DFT results

compound & case & theory & mean Bader charge on Al atoms [e] & mean Bader charge on Ge atoms [e] & mean Bader charge on Mg atoms [e] & mean Bader charge on N atoms [e] \\
\hline
ZB AlN containing 16.7% magnesium and 16.7% germanium (cation basis) & fully relaxed, single Al32Mg8Ge8N48 SQS & r2SCAN+rVV10 & 2.49 & 2.04 & 1.69 & -2.28 \\